{"formula": "low-density non-crystalline InGaZnO4 (mass density 5.53 g/cm³)", "case": "O atom (neighbours Zn at 1.88 Å (which has 3 O), Ga at 1.90 Å (4 O), Zn at 1.99 Å (4 O), In at 2.21 Å (6 O)), defect-free, quenched sample 5, 1 eV broadening, energy scale calibrated to ZnO's measured peak", "xc": "r²SCAN with half a core hole", "remark": "not checked against measurements; a learned potential made the glass", "σ_peak (O K-edge absorption, 1st of 4 peaks) [Mb]": 1.07, "O K-edge XAS peak cross-section (peak 2 of 4) [Mb]": 1.41, "photoabsorption cross-section σ at the 3rd of 4 O K-edge peaks [Mb]": 0.92, "σ_peak (O K-edge, peak 4 of 4) [Mb]": 0.44}
{"formula": "ZrO2 in the monoclinic P21/c phase with cation-site fractions of 6.25% Al and 3.12% Si and a compensating O-site vacancy fraction of 1.56%", "case": "stress-free, one quasi-random Zr29Al2SiO63 cell", "xc": "DFT (PBEsol)", "remark": "not checked against measurements; the polar phase is strongly distorted; the monoclinic phase is strongly distorted", "total energy relative to the ferroelectric orthorhombic phase (Pca21) [meV per formula unit]": -32.5}
{"formula": "diffusion of the pair of substitutional Si and a vacancy on Al sites along the Σ3 (112)[1-10] symmetric tilt grain boundary in L12 Al3Sc", "xc": "RPBE", "remark": "not checked against measurements", "segregation energy relative to the same defect in bulk Al3Sc (negative = favourable) [eV]": -0.77}
{"formula": "F_O defect in a-In-Zn-O (In/Zn = 2/1)", "case": "mean over 3 sites with 3 In + 1 Zn around the replaced O", "xc": "HSE06 hybrid DFT", "remark": "a learned potential made the glass; not checked against measurements; the sites that gave a value needn't be typical; some of the neutral vacancies are shallow in r2SCAN, and may ionise in a larger cell", "Fermi level, counted upwards from the conduction band minimum, at which the ion takes two electrons and parts into a neutral O vacancy and a distant ion (charge +1) [eV]": 1.11}